Computed values

At the B3LYP-D4/C-PCM level, the first TS of the aqueous AlF2(H2O)-OAl(OH)2(H2O) + HCl reaction (Al-O bond breaking, cluster model of Al2O3) (3 further explicit waters, etchant at 1 mol/L, its parts already together, a path on which the metal first binds the new group; at this point: Al-Cl forms) shows a modulus of the imaginary frequency ω_i of 53 cm⁻¹ and a forming bond–leaving group bond angle of 76 °.
According to B3LYP-D4/C-PCM, the first saddle point along the Nb–O bond-breaking path for NbO(OH)2-ONbO(OH)2 (Nb2O5 cluster model) + HF + H3O⁺ in water (3 further explicit waters, etchant at 1 mol/L, its parts already together, a path on which the metal first binds the new group; at this point: Nb-F forms and H transfer) has a modulus of the imaginary frequency ω_i of 70 cm⁻¹, an incipient Nb–F bond length of 2.739 angstrom and a forming bond–leaving group bond angle of 76 °.
At the ωB97X-D3(BJ) level, the transition state of the gas-phase oxidative addition Rh(Me-amd)(CO)2 + Si2H6 → Rh(Me-amd)(SiH3)2(CO)2 (singlet path; Me-amd: N,N'-dimethylacetamidinate) shows a modulus of the imaginary frequency ω‡ of 199 cm⁻¹ and a net Hirshfeld charge on the first reactant moiety of 0.17 e.
According to ωB97X-D3(BJ), the TS of the protolysis SiCl3CH3(g) + HCl(g) → SiCl4(g) + CH4(g) (on the S = 0 spin surface) has a modulus of the imaginary frequency ω‡ of 689 cm⁻¹, a Si–H bond length (additional bond between the reactants) of 1.81 angstrom, a Si-H MBO (additional reactant–reactant bond) of 0.17 and a net Hirshfeld charge on the first reactant moiety of 0.15 e.
At the ωB97X-V level, the saddle point for gas-phase formation of Ru(SiCl3)Cl(CO)3 from RuCl2(CO)3 and SiCl2 by insertion (S = 0 pathway, step 2 of 2) shows a modulus of the imaginary frequency ω‡ of 116 cm⁻¹ and a net Hirshfeld charge on the first reactant moiety of -0.01 e.
At the ωB97X-D3(BJ) level, the TS of the protolysis HfCl4(g) + HBr(g) → HfBrCl3(g) + HCl(g) (on the S = 0 spin surface) shows a modulus of the imaginary frequency ω‡ of 353 cm⁻¹ and a net Hirshfeld charge on the first reactant moiety of -0.02 e.
According to ωB97X-D3(BJ), the TS of the protolysis GeCl4(g) + H2O2(g) → GeCl3OOH(g) + HCl(g) (on the S = 0 spin surface) has a modulus of the imaginary frequency ω‡ of 586 cm⁻¹ and a net Hirshfeld charge on the first reactant moiety of -0.12 e.
According to ωB97X-D3(BJ), the transition state of the gas-phase protolysis IrF6 + PH3 → Ir(PH2)F5 + HF (quartet path, step 1 of 2) has a modulus of the imaginary frequency ω‡ of 97 cm⁻¹, a net Hirshfeld charge on the first reactant moiety of -0.36 e and a net spin population (α − β) on the first reactant moiety of 2.03.
According to ωB97X-D3(BJ), the TS of the protolysis Si(OCH3)4(g) + PH3(g) → CH3OSi(OCH3)(PH2)OCH3(g) + CH3OH(g) (on the S = 0 spin surface) has a modulus of the imaginary frequency ω‡ of 395 cm⁻¹ and a net Hirshfeld charge on the first reactant moiety of 0.16 e.
According to ωB97X-D3(BJ), the abstraction saddle point of the gas-phase reaction SnCl2 + SiCl3 → SnCl + SiCl4 (doublet PES) has a modulus of the imaginary frequency ω‡ of 28 cm⁻¹, a Sn–Si bond length (additional bond between the reactants) of 2.75 angstrom, a Sn-Si MBO (additional reactant–reactant bond) of 0.52, a net Hirshfeld charge on the first reactant moiety of 0.04 e and a net spin population (α − β) on the first reactant moiety of 0.59.